First-principles data

MoAl7 (P2/m); PET-OMAD-S (machine-learned potential); bulk modulus K: 104 GPa